Formula, System, Functional, Remark, Result
Mn substitution for Si at the (111) TB in MnP-type NiSi, 1.14 nm² per solute atom, DFT-r2SCAN, not checked against measurements, segregation energy from a substitutional site in bulk NiSi (negative if bound) (most stable site) 0.01 eV
a shorted capacitor of wurtzite AlN (0001) between CoAl(110) electrodes, "8 cation planes thick, CsCl-type CoAl strained to fit the film, abrupt single-domain model, polarized from bottom to top, with one N vacancy in the outermost layer at the bottom interface, one per 42 Å², neutral cell, planes counted from the interface that the polarization points away from", r²SCAN+rVV10, not checked against measurements, mean cation Bader charge in cation plane 1 2.21 e; mean cation Bader charge in cation plane 2 2.40 e; mean cation Bader charge in cation plane 3 2.40 e; mean cation Bader charge in cation plane 4 2.40 e; mean cation Bader charge in cation plane 5 2.40 e; mean cation Bader charge in cation plane 6 2.40 e
"initially bare tetragonal SrTiO3(001), TiO2-ended, after adsorbing 2.5 HCl per nm²", 1.21 nm² cell, r²SCAN+rVV10, from a provisional projection, mean H-O ICOHP (added H bonded to 1 O) -9.39 eV; mean H-O bond order ICOBI (added H bonded to 1 O) 0.77
near-interfacial O vacancy in the am-Al2O3/ZnO(11-20) heterostructure, "2.3 Å into the ZnO from interface 1, at a site bonded to 4 Zn, Fermi level at the VBM of ZnO, against O2 molecules", HISS, one site in one model; not checked against measurements, formation energy (charge +2) -1.20 eV; formation energy (charge +1) 1.90 eV; formation energy (charge 0) 4.51 eV